DFT results

HISS gives rhombohedral CaYPS (space group R3m, #160) an elastic modulus C33 of 127.3 GPa, an elastic modulus C44 of 54.11 GPa, a Hill-averaged Poisson ratio of 0.211, a speed of sound (longitudinal, polycrystalline) of 6.403 km/s, an aggregate shear-wave velocity VS of 3.874 km/s and a Debye temperature (elastic) of 446.6 K.

DFT-HSE06 predicts that tetragonal TiZnIn2 (space group P4/mmm, #123) has an elastic modulus C33 of 166.8 GPa, an elastic modulus C44 of 48.70 GPa and a Hill-averaged Poisson ratio of 0.260.

DFT-r2SCAN predicts that tetragonal Pd4Pt5 (space group I4/mmm, #139) has an elastic modulus C33 of 288.5 GPa, an elastic modulus C44 of 72.96 GPa, a Hill-averaged Poisson ratio of 0.388, a speed of sound (longitudinal, polycrystalline) of 4.251 km/s, an aggregate shear-wave velocity VS of 1.821 km/s and a Debye temperature (elastic) of 247.9 K.

DFT-PBEsol predicts that tetragonal Y5AuCu4 (space group P4/mmm, #123) has an elastic modulus C33 of 120.6 GPa, an elastic modulus C44 of 38.66 GPa, a Hill-averaged Poisson ratio of 0.309, a speed of sound (longitudinal, polycrystalline) of 4.202 km/s, an aggregate shear-wave velocity VS of 2.209 km/s and a Debye temperature (elastic) of 268.3 K.

DFT-PBEsol gives hexagonal Ta4SnC2P (space group P-6m2, #187) an elastic modulus C33 of 328.6 GPa, an elastic modulus C44 of 128.8 GPa, a Hill-averaged Poisson ratio of 0.287, a speed of sound (longitudinal, polycrystalline) of 5.210 km/s, an aggregate shear-wave velocity VS of 2.846 km/s and a Debye temperature (elastic) of 389.0 K.

DFT-PBEsol predicts that rhombohedral Hg4SrZn3O8 (space group R-3m, #166) has an elastic modulus C33 of 326.9 GPa, an elastic modulus C44 of 3.33 GPa, a maximum zone-centre phonon frequency ω_max of the modelled cell of 651.6 cm⁻¹, an energy of mixing ΔE_mix (reference states: HgZnO2 and HgSrO2, both in space group R-3m) of 57.00 meV/atom and a Hill-averaged Poisson ratio of 0.407.

rVV10 predicts that rhombohedral TaWS2Se2 (space group R3m, #160) has an elastic modulus C33 of 55.13 GPa, an elastic modulus C44 of 12.26 GPa and a Hill-averaged Poisson ratio of 0.259.

DFT-PBEsol gives tetragonal La2Y2Ge2O (space group I4/mmm, #139) an elastic modulus C33 of 138.8 GPa, an elastic modulus C44 of 26.49 GPa, a Hill-averaged Poisson ratio of 0.279, a speed of sound (longitudinal, polycrystalline) of 4.690 km/s, an aggregate shear-wave velocity VS of 2.596 km/s and a Debye temperature (elastic) of 300.3 K.

DFT-PBEsol gives tetragonal YRhNiB2C (space group I-4m2, #119) an elastic modulus C33 of 345.2 GPa, an elastic modulus C44 of 57.04 GPa, a Hill-averaged Poisson ratio of 0.326, a speed of sound (longitudinal, polycrystalline) of 6.836 km/s, an aggregate shear-wave velocity VS of 3.471 km/s and a Debye temperature (elastic) of 516.6 K.

DFT-PBEsol predicts that hexagonal Zr2TiN (space group P6_3/mmc, #194) has an elastic modulus C33 of 253.3 GPa, an elastic modulus C44 of 56.61 GPa, a Hill-averaged Poisson ratio of 0.288, a speed of sound (longitudinal, polycrystalline) of 6.133 km/s, an aggregate shear-wave velocity VS of 3.347 km/s and a Debye temperature (elastic) of 437.9 K.

DFT-PBEsol gives SrPtPdO6 (space group P312) an elastic modulus C33 of 95.19 GPa, an elastic modulus C44 of 36.77 GPa, a Hill-averaged Poisson ratio of 0.337, a speed of sound (longitudinal, polycrystalline) of 4.704 km/s, an aggregate shear-wave velocity VS of 2.331 km/s and a Debye temperature (elastic) of 324.9 K.

DFT-PBEsol predicts that Sc4PtCu2Al (space group R-3m) has an elastic modulus C33 of 179.6 GPa, an elastic modulus C44 of 40.68 GPa, a Hill-averaged Poisson ratio of 0.320, a speed of sound (longitudinal, polycrystalline) of 5.024 km/s, an aggregate shear-wave velocity VS of 2.585 km/s and a Debye temperature (elastic) of 332.7 K.

DFT-PBEsol gives tetragonal Nb3In (space group P4/mmm, #123) an elastic modulus C33 of 196.6 GPa, an elastic modulus C44 of 73.19 GPa, a Hill-averaged Poisson ratio of 0.321, a speed of sound (longitudinal, polycrystalline) of 5.181 km/s, an aggregate shear-wave velocity VS of 2.662 km/s and a Debye temperature (elastic) of 336.6 K.

DFT-PBEsol predicts that tetragonal Nb2CrRuN2 (space group P4mm, #99) has an elastic modulus C33 of 534.0 GPa, an elastic modulus C44 of 118.0 GPa, a Hill-averaged Poisson ratio of 0.283, a speed of sound (longitudinal, polycrystalline) of 7.602 km/s, an aggregate shear-wave velocity VS of 4.185 km/s and a Debye temperature (elastic) of 618.8 K.

DFT-PBEsol predicts that rhombohedral Pt6Al8Si (space group R-3, #148) has an elastic modulus C33 of 305.3 GPa, an elastic modulus C44 of 90.67 GPa, a Hill-averaged Poisson ratio of 0.289, a speed of sound (longitudinal, polycrystalline) of 5.316 km/s, an aggregate shear-wave velocity VS of 2.896 km/s and a Debye temperature (elastic) of 383.7 K.

DFT-PBEsol predicts that Co2Sn3 (space group P63/mmc) has an elastic modulus C33 of 167.7 GPa, an elastic modulus C44 of 85.76 GPa, a Hill-averaged Poisson ratio of 0.305, a speed of sound (longitudinal, polycrystalline) of 4.666 km/s, an aggregate shear-wave velocity VS of 2.470 km/s and a Debye temperature (elastic) of 313.5 K.